LaAg2Al2 (I4/mmm, #139) | r2SCAN+SOC | D(E) averaged from about 0.4 eV below to about 0.4 eV above EF 0.570 states/eV per atom
BaPtN (P4_2/mmc, #131) | HSE06 | D(E) averaged from about 0.4 eV below to about 0.4 eV above EF 0.246 states/eV per atom
MgLa7 (Fm-3m, #225), Mg_La^× (next to 12 La), supercell size: 32 atoms | HSE06 | D(E) averaged from about 0.4 eV below to about 0.4 eV above EF 1.039 states/eV per atom
Y8IrZn2 (C2/m, #12) | vdW-DF3-opt1 | D(E) averaged from about 0.4 eV below to about 0.4 eV above EF 0.925 states/eV per atom
BaPd2Al9 (P6/mmm, #191), Al_Pd^×, supercell size: 24 atoms | vdW-DF3-opt1 | D(E) averaged from about 0.4 eV below to about 0.4 eV above EF 0.411 states/eV per atom
NiAl3 (Pmmm) | BEEF-vdW | D(E) averaged from about 0.4 eV below to about 0.4 eV above EF 0.411 states/eV per atom
Sc3Ru2IrAl3 (P-62m, #189), V_Sc^×, supercell size: 27 atoms | HSE06 | D(E) averaged from about 0.4 eV below to about 0.4 eV above EF 0.463 states/eV per atom
Ga4Al2PBi4Sb (P1, #1) | PBEsol | D(E) averaged from about 0.4 eV below to about 0.4 eV above EF 0.084 states/eV per atom | Ga4Al2PSb5–Ga4Al2PBi5 mixing energy (R3 endmembers as reference) -1.225 meV per atom
La5Pb3Se (P6_3/mcm, #193), Xe_i^×, supercell size: 36 atoms | PBEsol | D(E) averaged from about 0.4 eV below to about 0.4 eV above EF 0.763 states/eV per atom
WGe2 (I4/mmm), Pd substituting for W, 1 in 9 | PBEsol | D(E) averaged from about 0.4 eV below to about 0.4 eV above EF 0.272 states/eV per atom
HfZrCTe (P63mc), neutral Hf-on-Zr antisite, 32-atom cell | r2SCAN | D(E) averaged from about 0.4 eV below to about 0.4 eV above EF 0.250 states/eV per atom
NiCu3 (Pm-3m) | BEEF-vdW | D(E) averaged from about 0.4 eV below to about 0.4 eV above EF 0.666 states/eV per atom
LaNiP (P63/mmc), Zn substituting for Ni, 1 in 12 | HSE06 | D(E) averaged from about 0.4 eV below to about 0.4 eV above EF 0.386 states/eV per atom
CaLa2Ru (C2/m, #12), Ru_La^× (3-fold site), supercell size: 24 atoms | rev-vdW-DF2 | D(E) averaged from about 0.4 eV below to about 0.4 eV above EF 0.875 states/eV per atom
ordered MoSe0.5Te1.5, V_Te^× (site 2 of 3) in a sheet, supercell size: 36 atoms | r2SCAN | D(E) averaged from about 0.4 eV below to about 0.4 eV above EF 0.248 states/eV per atom
L12 TaCo3 (Pm-3m, #221), W_Ta, 1 in every 8 substituted | LDA | D(E) averaged from about 0.4 eV below to about 0.4 eV above EF 1.068 states/eV per atom
Nb5Te (C2/m), Se substituting for Te, 1 in 4 | HSE03 | D(E) averaged from about 0.4 eV below to about 0.4 eV above EF 0.596 states/eV per atom
Ca2Pt3PdZn4 (C222, #21), Ag_Zn (site 2 of 3), 1 in every 12 substituted | HSE06 | D(E) averaged from about 0.4 eV below to about 0.4 eV above EF 0.231 states/eV per atom
Sc3Ir2Co (P-3m1, #164), Zr_Sc (next to 1 Co and 7 Ir), Zr doping level: 16.7% | PBEsol | D(E) averaged from about 0.4 eV below to about 0.4 eV above EF 0.440 states/eV per atom | total spin magnetic moment of the cell 1.344 μ_B | maximum site-projected spin moment 0.860 μ_B
ZrTiV2N4 (R3m, #160), O_N (site 4 of 8), O doping level: 12.5% | HSE06 | D(E) averaged from about 0.4 eV below to about 0.4 eV above EF 0.405 states/eV per atom
AuAg5In2 (Pbam), neutral Au vacancy, 32-atom cell | mBEEF | D(E) averaged from about 0.4 eV below to about 0.4 eV above EF 0.291 states/eV per atom
Y2IrSi2 (C2/m, #12), Ag_Ir, 1 in every 6 substituted | HSE06 | D(E) averaged from about 0.4 eV below to about 0.4 eV above EF 0.460 states/eV per atom
Nb3Cr (Fm-3m, #225), Mn_Cr, 1 in every 8 substituted | M11-L | D(E) averaged from about 0.4 eV below to about 0.4 eV above EF 1.248 states/eV per atom
NbW3Mo2C3 (P3m1, #156), Mn_Nb, 1 in every 4 substituted | HSE06 | D(E) averaged from about 0.4 eV below to about 0.4 eV above EF 0.351 states/eV per atom